First-principles data

1. tetragonal SrTiO₃, Au_Ti, charge -2, spin 1/2, about C1 symmetry, nucleus: Sr with 11 O at 2.55 to 2.91 Å, 3.4 Å from the atom with the most spin: r2SCAN on HSE06 geometries (remark: this charge is never the stable one; some of the distortion may be the host's own; the isotropic part lacks core polarization) ⁸⁷Sr Fermi contact constant a 1.15 MHz, ⁸⁷Sr anisotropic hyperfine coupling b (A∥ = a + 2b) -0.01 MHz